First-principles data

* BaAuSn (space group P-6m2): PBEsol ΘD (elastic) 161.4 K
* Mg2SrWO6 (space group C2/m, monoclinic): LDA ΘD (elastic) 452.3 K